{"formula": "Al₃AgAs₂Te₂", "sg": "P-4m2, #115", "xc": "r2SCAN", "bulk modulus K [GPa]": 60}
{"formula": "(11-1)-oriented Ni₇Cr₃ surface", "sg": "C2/m, #12", "xc": "r2SCAN", "surface energy γ [J/m²]": 2.53}
{"formula": "AlSmGe₂O₇", "sg": "P2₁/c, #14", "case": "neutral O-site vacancy (VO)", "xc": "HSE06", "remark": "4f moments left out", "change in net spin moment caused by a single vacancy [μB]": 0.00}
{"formula": "Bi₂Pt₂Pd", "sg": "R-3m, #166", "xc": "r2SCAN", "mean formation energy of a set of vacancies [eV]": 1.12}